{"formula": "V₂Nb₂S₅Se₃", "sg": "Pm", "case": "FM", "xc": "rev-vdW-DF2", "formation energy from the elements [eV atom⁻¹]": -0.98}
{"formula": "TaRuCu₃Pt", "sg": "Cm", "case": "ordering with Cm symmetry, 33% of pairs unlike", "xc": "HSE06", "remark": "doubtful: it includes the strain energy of another functional's geometry", "formation energy from the elements [eV atom⁻¹]": -0.04}
{"formula": "RbBeAs", "sg": "P63/mmc", "case": "on the lattice of RbBeP", "xc": "PBEsol", "bulk modulus B [GPa]": 58}
{"formula": "C₃H₅N₃O₈", "sg": "Cmc2₁", "case": "at 8 GPa", "xc": "r2SCAN+D4", "remark": "doubtful", "conduction-band effective mass [m₀]": 6.51}